Calculations on Ti3InN (space group C2/m) with r2SCAN yield a Bader partial charge averaged over Ti sites of 1.02 e, a Bader partial charge averaged over In sites of -1.05 e and a Bader partial charge averaged over N sites of -2.00 e. With r2SCAN, we obtain for SnZrAgS$_{4}$ (space group No. 74) a density of states at the Fermi level of 0.31 per eV per atom. With r2SCAN, we obtain for Li3ZnNb4O12 (space group P1) a maximum ρλ over the transport axes of 44.8 ×10⁻¹⁶ Ω m². Calculations on RbAgHfTe3 (space group P21/m) with r2SCAN+rVV10 yield a barycentre of the filled part of the Te 5s band referenced to the valence band edge E$_{v}$ of -11.22 eV, an occupation n_5p per Te atom of 4.7 and a barycentre of the filled part of the Te 5p band referenced to the valence band edge E$_{v}$ of -2.68 eV.